C12H13NO4 [P-1] | r2SCAN+rVV10 | electric field gradient (EFG) V_zz at nitrogen nuclei: -8.34 ×10²¹ V/m² | N-site field-gradient asymmetry parameter: 0.36 | absolute value of the nuclear quadrupole coupling constant of nitrogen: 4.12 MHz | highest ν_NQR(N): 3.47 MHz